GaAl5N5P [R3], O substituting for N (site 2 of 3), 1 in 10
functional: HSE
calculated largest energy gap near the Fermi level: 1.323 eV
calculated energy separation between the highest filled and lowest empty states: 1.227 eV
M<sub>tot</sub> per cell: 1 μB
highest spin magnetic moment among all atomic sites: 0.283 μB

HgSnSe [P3m1]
functional: GGA-PBEsol
Hill-averaged shear modulus G<sub>H</sub>: 12.12 GPa
Young's modulus (Voigt–Reuss–Hill average): 31.88 GPa
c<sub>11</sub>: 47.03 GPa
c<sub>12</sub>: 8.72 GPa
c<sub>13</sub>: 28.67 GPa
c<sub>33</sub>: 41.64 GPa